EuRhAsF (space group P4/nmm) / r2SCAN / ferromagnetic stabilization energy relative to the lowest competing magnetic order: -13 meV per magnetic atom
Lu$_{3}$TaV$_{7}$SiO$_{24}$ (space group P1) / HSE06 (remark: the magnetic order is undecided) / ferromagnetic stabilization energy relative to the lowest competing magnetic order: -2 meV per magnetic atom
CdNi$_{2}$O$_{4}$ (space group I4$_{1}$/amd) / HSE06 (remark: the magnetic order is undecided) / ferromagnetic stabilization energy relative to the lowest competing magnetic order: -1 meV per magnetic atom
MnF2 (space group Pca21) / r²SCAN+U / ferromagnetic stabilization energy relative to the lowest competing magnetic order: -11 meV per magnetic atom
CaGdTl$_{2}$ (space group P4/mmm) / r2SCAN / ferromagnetic stabilization energy relative to the lowest competing magnetic order: -10 meV per magnetic atom
Nb4O5 (space group P42/nmc) / r2SCAN / ferromagnetic stabilization energy relative to the lowest competing magnetic order: -13 meV per magnetic atom
PbCu$_{7}$W$_{8}$O$_{32}$ (space group C2) / r²SCAN+U / ferromagnetic stabilization energy relative to the lowest competing magnetic order: -2 meV per magnetic atom
GaCr$_{2}$RhO$_{6}$ (space group C2/c) / HSE06 / ferromagnetic stabilization energy relative to the lowest competing magnetic order: -28 meV per magnetic atom
Na$_{2}$CaMn$_{2}$GeV$_{2}$O$_{12}$ (space group I4$_{1}$/acd) / r2SCAN / ferromagnetic stabilization energy relative to the lowest competing magnetic order: -7 meV per magnetic atom
Sr2MnFe3As4 (space group P42/mcm) / r2SCAN / ferromagnetic stabilization energy relative to the lowest competing magnetic order: -205 meV per magnetic atom
Gd3Ir2Te (space group Pmn21) / r²SCAN+rVV10 (remark: the magnetic order is undecided) / ferromagnetic stabilization energy relative to the lowest competing magnetic order: 0.0 meV per magnetic atom
HfV$_{2}$O$_{6}$ (space group C2/m) / HSE06 (remark: the magnetic order is undecided) / ferromagnetic stabilization energy relative to the lowest competing magnetic order: -0.7 meV per magnetic atom
Ba$_{7}$CuFe$_{8}$As$_{16}$O$_{44}$ (space group Pm) / r²SCAN+U (remark: the magnetic order is undecided) / ferromagnetic stabilization energy relative to the lowest competing magnetic order: -161 meV per magnetic atom
Fe2Co3Al (space group P-3m1) / r2SCAN / ferromagnetic stabilization energy relative to the lowest competing magnetic order: 141 meV per magnetic atom